DFT results

| compound | space group | method | V/N [Å^3/atom] |
|---|---|---|---|
| HfPdPb | F-43m | DFT (LDA) | 20.9 |